Compound & System & Functional & Remark & Result \\
\hline
H_i in a-Ga-Sn-O (Ga:Sn = 1:1) & 12 sampled sites that can trap electrons, Fermi level at the conduction band minimum & DD-PBE0 & a learned potential made the glass; not checked against measurements & share of sites most stable in charge state +1 75 %; share of sites most stable in charge state -1 25 % \\
one H atom captured in an O vacancy in a-InGaSnO_x (In:Ga:Sn = 4:1:1) & 10 sampled sites that can trap electrons, Fermi level at the conduction band minimum & HSE06 (relaxed in HSE06) & a learned potential made the glass; not checked against measurements & share of sites most stable in charge state +1 100 % \\
V_O+H complex in a-InGaO with In:Ga = 2:1 & 18 sampled sites that can trap electrons, Fermi level at the conduction band minimum & r2SCAN meta-GGA & a learned potential made the glass; not checked against measurements & share of sites most stable in charge state +1 100 % \\
an O vacancy holding one H in amorphous In-Nb oxide (In:Nb = 5:1) & 6 sampled sites that can trap electrons, Fermi level at the conduction band minimum & DD-PBE0 & a learned potential made the glass; not checked against measurements; single trapped electrons weren't searched, and may be lower in hybrids & share of sites most stable in charge state +1 100 % \\